Calculated properties

Compound; Space group; Case; Theory; Remark; Maximum zone-center phonon frequency (no LO-TO splitting) [cm^-1]
PdTe2; P-3m1; -3% (0001) biaxial strain; PBEsol; without LO-TO splitting; 191
Ta2WGe3; Cmcm; -; PET-OMat-S (machine-learned potential); without LO-TO splitting; 273
InPS4; I-4; -; PBEsol; without LO-TO splitting; 544
Cu2InAlO4; P2/m; -; PBEsol; without LO-TO splitting; 702